First-principles data

a free-standing (111) film of 6 cation layers cut from monoclinic (P21/c) ZrO2, bare, doped with 1 Ge for Zr per 49 Å² cell, dopants in the second cation layer by PBEsol on r²SCAN+rVV10 geometries (remark: the same calculation in r2SCAN+rVV10 missed its lab check) → segregation energy of germanium relative to the middle of the film, negative if favourable -0.374 eV per Ge